Calculated properties

Calculations on the band of the Si-O stretch of O bonded to In and Si (one mode per cell) at the reacting site after the step O-SiMe3* + InMe3 → O-InMe2* + SiMe4 (earlier: SiMe3(NMe2) binds at O-H and loses NMe2 as HNMe2) on α-cristobalite SiO2(101) with a single-silanol density of 4.9 nm⁻² (cell covering 1.6 square nanometres) with DFT-PBEsol (remark: not checked against measurements; another conformer than in r2SCAN+rVV10; the product may have lower forms; rough, from few k-points) yield an infrared intensity (per cell, summed over both in-plane directions) of 130 km/mol. Calculations on non-polar orthorhombic (Pbcn) ZrO2 with N on 3.12% of the anion sites and Cl on 3.12% of the anion sites (Zr32O60N2Cl2 supercell, cell shape and volume relaxed to zero stress) with r2SCAN+rVV10 yield an effective coordination number of Cl of 3.4 and a mean bond length of Cl of 2.640 Å. With RPBE//rev-vdW-DF2, we obtain for the reaction TiCpCl* → Ti(Cp)* + Cl* on Si/Ti-terminated Ti5Si3(0001) (remark: this method puts whole depositions too far uphill; the program warned about an electronic state) a reaction energy (each species adsorbed separately) of -1.10 eV. Calculations on the etch step PF3(g) → F (on 2 Ga) + PF2 (on 1 Ga and 1 O), with the surface's Ga-O parted (PF3 breaking its P-F bond) on bare (010) surface of β-Ga2O3 (computational cell spanning 1.37 nm² in the surface plane) with HSE06-D3(BJ)//r2SCAN+rVV10 (remark: not checked against measurements; the adsorbed state is a chemically bound adduct; the path starts from an adduct; the surface is metastable, as it has a lower form) yield an adsorption energy before reaction (negative if bound) of -1.16 eV. Calculations on wurtzite AlN co-doped with In (16.7% of cation sites) and Gd (16.7% of cation sites) (zero stress, one Al32In8Gd8N48 SQS supercell, coherent switching path through the planar layered-hexagonal structure) with DFT-PBEsol (remark: the same calculation in r2SCAN+rVV10 missed its lab check; real films switch at far lower fields) yield an intrinsic coercive field from the path's steepest slope (forward) of 26.1 MV/cm and an intrinsic coercive field from the path's steepest slope (backward) of 26.8 MV/cm. With HSE06 ΔSCF on r2SCAN geometries, we obtain for Mg_Al-Cl_O in α-Al2O3 (R-3c) (charge 0, atom: Mg with 5 O at 1.87 to 2.21 Å and 1 Cl at 2.29 Å, part of the defect) (remark: such values missed their lab check, which had only other elements; the frozen core may make Mg's shifts 10 to 20% too large) a core-level Mg 2p binding-energy shift (relative to Mg on Al's site at charge -1) of 0.76 eV. Calculations on In_Hf-F_O in baddeleyite-type HfO2 (charge +1, spin 1/2, on the O site with 3 Hf at a mean 2.08 Å, about C1 symmetry, nucleus: O with 3 Hf at 2.04 to 2.19 Å, 2.77 Å from the atom with the most spin) with hybrid DFT (HSE06) (remark: the sign means little, as η is near 1) yield a quadrupole coupling eQVzz/h of ¹⁷O of -1.46 MHz and a field-gradient asymmetry η of 0.95. Calculations on an In atom (neighbours O at 2.09, 2.09, 2.16, 2.20, 2.33 and 2.43 Å; nearest metal Ga at 3.33 Å) in amorphous In-Ga-O with In:Ga = 3:1 (quenched structure 7, no defects) with HSE06 ΔSCF on r2SCAN geometries (remark: not checked against measurements; a learned potential made the glass) yield a core-level In 3d binding-energy shift (relative to its element's mean in the defect-free film) of -0.11 eV. With r2SCAN+rVV10, we obtain for the etch step (*N)2(*NH)Zr(NH2) + HF(g) + H2O(g) → (*N)2(*NH)ZrF + H2O(g) + NH3(g) (HF replacing NH2, with H2O as the proton's relay; Zr in place of the reacting Si atom; the site also has a dative bond to *NH) on β-Si3N4(0001) with 6.0 NH2 and 6.0 NH per nm² (1.50 nm² cell) a length of the new Zr-F bond in the product of 1.98 Å. With r2SCAN+rVV10, we obtain for MeOH adsorbed on bare tetragonal W2N(001), of the β-Mo2N type (coverage 0.68 × 10¹⁴ cm⁻², molecular state) (remark: the surface is metastable, as it has a lower form) a net Bader charge on the adsorbate of -0.02 e and a work function change on adsorption of -0.45 eV. Calculations on a Ga vacancy with added 3 H (charge +3; spin moment 1 μB; 2.4 Å into the amorphous InGa3Zn2O8 from the interface; nearest its centre are In at 1.2 Å, O at 1.4 Å and H at 2.0 Å) in a stack of bilayer of a-HfO2 on top of a-InGa3Zn2O8 with PBEsol on HSE06 geometries (remark: atoms' shifts narrowly missed their lab check; one small model of the interface; includes a wider rearrangement of the stack; an unsure alignment; atoms move off their sites) yield an initial-state In 3d binding-energy shift caused by the defect (one atom 1.2 Å from the defect's centre) of 0.64 eV, an initial-state O 1s binding-energy shift caused by the defect (one atom 1.4 Å from the defect's centre) of 0.70 eV, an initial-state O 1s binding-energy shift caused by the defect (one atom 2.1 Å from the defect's centre) of 0.70 eV, an initial-state O 1s binding-energy shift caused by the defect (one atom 2.6 Å from the defect's centre, the lower in value of 2 sorts there) of -0.31 eV, an initial-state O 1s binding-energy shift caused by the defect (one atom 2.6 Å from the defect's centre, the higher in value of 2 sorts there) of 1.78 eV and an initial-state O 1s binding-energy shift caused by the defect (one atom 2.9 Å from the defect's centre) of 3.19 eV. Calculations on fluorine diffusion along the (10-12)[1-210] symmetric tilt grain boundary in hexagonal close-packed ruthenium with RPBE (remark: the same calculation in r2SCAN missed its lab check) yield a migration barrier of the pair of substitutional F and a vacancy on Ru sites (along [1-210]) of 1.99 eV, a migration barrier of the pair of substitutional F and a vacancy on Ru sites (along [10-1-1]) of 2.60 eV, a migration barrier of the interstitial F (along [1-210]) of 0.54 eV and a migration barrier of the interstitial F (along [10-1-1]) of 2.54 eV. Calculations on Sn migration by the vacancy mechanism in Ta2AlC (P63/mmc) (on Al's site, paired with a vacancy of Al) with RPBE on r2SCAN geometries (remark: the same calculation in r2SCAN missed its lab check; diffusion in real samples may be far faster) yield an activation energy of diffusion with equilibrium vacancies (against bulk Al) of 3.07 eV. Calculations on Pb impurity at the Sigma 3 (112) symmetric tilt boundary about [1-10] in bcc Mo (solute coverage of one atom per 0.73 nm²) with DFT-PBEsol (remark: the same calculation in r2SCAN missed its lab check) yield a segregation energy from a substitutional site in bulk Mo (negative if bound) (most stable site) of -0.37 eV. Calculations on the reaction in water in which ClO⁻ oxidizes the Ge-H bond of GeH(SiH3)2-H (a molecular model of SiGe) (one-step oxidation pathway at c_etchant = 1 M, model with 3 additional explicit H₂O) with ωB97M-V/SMD//B3LYP-D4 (remark: this method missed its lab check; B3LYP-D4 and ωB97M-V disagree, so the saddle may be misplaced; only the oxidant's O transfer was searched, and its Cl transfer may be much faster; ωB97M-V's barriers for Ge and SiGe are far above those from measured etch rates) yield a gas-phase electronic part of the Gibbs energy barrier at 25 °C of 53.8 kJ/mol, a continuum solvation part of the Gibbs energy barrier at 25 °C of 17.5 kJ/mol, a zero-point part of the Gibbs energy barrier at 25 °C of 1.8 kJ/mol, a thermal enthalpy part of the Gibbs energy barrier at 25 °C of -1.3 kJ/mol and an entropic (-TΔS) part of the Gibbs energy barrier at 25 °C of 57.7 kJ/mol. With DFT (r2SCAN), we obtain for Ir_Sn in rutile SnO2 (P4_2/mnm) (N↑ − N↓ equivalent to 1 μB at q = +2 and 2 μB at q = +1) (remark: one charge would lose its carrier to a band; this method missed its lab check) a transition level above valence band (+2/+1) of -0.19 eV and a transition level below conduction band (+2/+1) of 1.97 eV. With rev-vdW-DF2 on r2SCAN+rVV10 geometries, we obtain for the reaction Si-N + HCl → Si-Cl + H-N of one molecule with one Si-N bond in non-crystalline Si4O5N2 (reaction at one 1.84 Å bond selected for a low product state, where the attacked Si has 3 O and 1 N ligands and the departing N binds 3 Si at 110° and 142° to that bond) (remark: not checked against measurements; a learned potential made the glass) an energy of the molecule beside the bond before it reacts (relative to the free gas and the empty glass) of 1.61 eV. Calculations on a Ti atom (bonded to 5 N at 2.03 to 2.12 Å and 1 O at 2.21 Å; bonded to the added O; 4.2 Å into the electrode from the electrode's outer plane) at O on N's site (4.2 Å into the electrode from the electrode's outer plane) in a stack of amorphous HfO2 between TiN(001) electrodes with LAK ΔSCF on r2SCAN geometries (remark: atoms' shifts narrowly missed their lab check; one small model of the interface; the stack has a lower, rebuilt form) yield a core-level Ti 2p3/2 binding energy (from the Fermi level, calibrated to one measured line) of 454.97 eV and a core-level Ti 2p binding-energy shift (relative to the mean line inside the electrode without the defect) of -0.08 eV. With hybrid DFT (HSE06), we obtain for Sc_Al-Be_Al in AlN (charge 0, spin 1/2, about C1 symmetry, nucleus: N with 4 Al at 1.89 to 1.90 Å, 2.88 Å from the atom with the most spin) a net p spin on the atom (in its PAW sphere) of 0.032 electrons. Calculations on an O atom (bonded to 4 Zn; 2.67 Å from the defect) at interstitial H (charge -1; as H on metal; nearest metals Ga at 1.5 Å, Zn at 2.1 Å, Ga at 2.7 Å, Zn at 2.9 Å and Ga at 3.1 Å) in amorphous Ga-Zn-O with Ga:Zn = 1:1 with DFT (r2SCAN) (remark: such values missed their lab check; a learned potential made the glass; usually not the lowest form at this charge) yield a quadrupole coupling C_Q of ¹⁷O of 3.23 MHz and a field-gradient asymmetry η of 0.59. With HSE06 ΔSCF, we obtain for an N atom (bonded to 3 Si at 1.76 to 1.78 Å; 2.4 Å from the defect's centre; 0.2 Å into the Si from the interface) at an O vacancy (charge 0; 0.5 Å into the amorphous Si2N2O from the interface) in a stack of Si2N2O on Si(001) (remark: atoms' shifts narrowly missed their lab check; one small model of the interface; includes this model's interface dipole) a core-level N 1s binding-energy shift (relative to the mean line inside the amorphous Si2N2O without the defect) of -0.34 eV. Calculations on N on O's site next to N on O's site in anatase TiO2 (I41/amd) (charge +1, spin 1/2, about Cs symmetry, nucleus: Ti with 5 O at 1.93 to 2.01 Å and 1 N at 2.05 Å, 2.05 Å from the atom with the most spin) with PBEsol on HSE06 geometries (remark: hardly checked against measurements for such a metal; this charge is never the stable one; the orbital term is left out, and may be large) yield an axial ⁴⁷Ti hyperfine coupling b (A∥ = a + 2b) of 2.72 MHz. With DD-RSH-CAM, we obtain for Fe on Si's site in diamond cubic Si (Fd-3m) (remark: less sure for a partly filled d or f shell; this method missed its lab check) a transition level above valence band (+1/0) of 0.13 eV and a transition level below conduction band (+1/0) of 0.96 eV. When Si (Fd-3m) is measured, the defect level above the valence band is 0.4 eV (for Fe, donor, heat-treatment centre attributed mostly to Fe) and the defect level below the conduction band is 0.7 eV (for Fe, donor). Calculations on a silicon dangling bond back-bonded to three silicon atoms near the interface of HfSiO4 with Si(001) (0.5 Å into the Si from interface 2, the lower (001) face of Si against HfSiO4, total charge 0, reaction: Si• + HCl → Si-Cl + H) with HISS (remark: one path at one site in one model; a route with other bond changes is lower; the released atom ends up bonded, not free; not checked against measurements) yield an energy of the transition state relative to the neutral dangling bond alone and HCl in the gas of 1.18 eV. With LAK on r2SCAN geometries, we obtain for a Ga atom (bonded to 5 O; 3.87 Å from the defect) at an O vacancy holding two H (charge +2; as one H on metal and a hydroxyl; the missing O was bonded to 3 Ga; nearest metals Ga at 1.6 Å, Ga at 2.6 Å, Ga at 3.0 Å, Ga at 3.3 Å and Ga at 3.3 Å) in amorphous Ga-Zn-O with Ga:Zn = 5:1 (remark: such values missed their lab check; a learned potential made the glass) a quadrupole coupling C_Q of ⁷¹Ga of -28.5 MHz. With r2SCAN+rVV10, we obtain for an isolated slab with 6 metal-atom layers built from bulk P42/nmc ZrO2 in the (110) orientation (indexed in a 3.6 × 3.6 × 5.2 Å basis, double-sided H2O adsorption, 1 per side per 26 Å² cell) (remark: not checked against measurements; it may have no barrier to the lower form; only metastable) an energy above the lowest structure found for this film of 155 meV per cation. Calculations on a vdW bilayer of In2S3 with α-In2Se3-type layers stacked AcBbA BcCaB and their four-coordinate sides in contact (with +2% biaxial strain applied, stacking notation starts at the bottom, capitals mark anions) with r2SCAN+rVV10 (remark: not checked against measurements; a layer's own planes slip at some shifts, so it may keep its form only by symmetry) yield an interlayer spacing between the facing atomic planes of 2.983 Å, an electrostatic potential step (vacuum above minus below) of 38.3 mV, an interlayer shear mode of rigid layers of 16.0 cm-1, an interlayer breathing mode of rigid layers of 26.0 cm-1, a mean electrostatic potential at the upper layer's atoms minus the lower's of 37.1 mV and an electron transfer from the lower layer to the upper of -0.32 ×10¹² cm⁻². With hybrid DFT (HSE06), we obtain for interstitial O near the a-SiO2/a-InGaZnO4 interface in structure model 2 (distance to interface 2 = 1.9 Å, in a-SiO2, CN(O) = 1 at q = +1, CN(In) = 1 and CN(Si) = 1 at q = -2) (remark: one site in one model; includes a wider rearrangement of the stack; the defect moves or rebonds away from this site; not converged with the cell's size; this method missed its lab check; includes rebonding) a mass-weighted displacement ΔQ between the charge states (0/-2) of 27.9 amu^½ Å. With rev-vdW-DF2, we obtain for Al-terminated θ-CuAl2(001) precovered with 15.7 Al per nm², with AlI adsorbed (1.46 nm² of surface per periodic cell) (remark: the surface itself rearranges) a shortest bond from adsorbate Al to surface Al of 2.67 Å and a Al-I bond length within the adsorbate of 2.58 Å. Calculations on O-deficient site (V_O) with added S close to the a-Al2O3/a-SiO2 interface (z = 0.6 Å into amorphous Al2O3, with z = 0 at interface 1) with hybrid DFT (HSE06) (remark: one site in one model; a metastable level; includes a wider rearrangement of the stack; its depth differs with its charge; this method missed its lab check) yield a transition level above valence band of amorphous Al2O3 (+2/+1) of 1.53 eV. Calculations on the aqueous equilibrium [Co(CH2N5)(H2O)5]²⁺ ⇌ [Co(CH2N5)(OH)(H2O)4]⁺ + H⁺ (ligand, in any protonation state: 5-aminotetrazolate) with ωB97M-V/C-PCM//B3LYP-D4 with no outer waters and a literature proton hydration energy (remark: the same calculation in ωB97M-V/SMD missed its lab check; a ligand is largely a radical, so the oxidation state is only formal; a structure keeps a stray imaginary mode) yield a pKa at 25 °C of 5.4. Calculations on a random atom in amorphous Ga-Zn-O with Ga:Zn = 1:2 (defect-free) with r2SCAN ΔSCF (remark: not checked against measurements; a learned potential made the glass) yield a core-level O 1s binding-energy shift (relative to its element's mean in the defect-free film, highest of 56 sites) of 1.04 eV, a scatter (1σ) of the core-level O 1s binding-energy shift (over 56 sites) of 0.42 eV, a core-level O 1s binding-energy shift (relative to its element's mean in the defect-free film, mean over the 12 sites where it's bonded to 2 Ga and 1 Zn) of 0.09 eV, a core-level O 1s binding-energy shift (relative to its element's mean in the defect-free film, mean over the 5 sites where it's bonded to 2 Ga and 2 Zn) of 0.27 eV, a core-level O 1s binding-energy shift (relative to its element's mean in the defect-free film, mean over the 11 sites where it's bonded to 1 Ga and 2 Zn) of -0.33 eV and a core-level O 1s binding-energy shift (relative to its element's mean in the defect-free film, mean over the 18 sites where it's bonded to 1 Ga and 3 Zn) of 0.15 eV.